formula & case & theory & remark & segregation energy from a substitutional site in bulk Cu (negative if bound) [eV] \\
\hline
Zn segregant at the O-terminated Cu(111)/SiO2(0001) coincidence interface (SiO2 as α-quartz) & most favourable interstitial site, a single solute atom per 0.66 nm², 4:1 in-plane cell ratio, misoriented by 0°, SiO2 strained 2.8%/2.8% & r2SCAN & not checked against measurements; an idealized interface, with no sites tried inside the SiO2 & -0.04 \\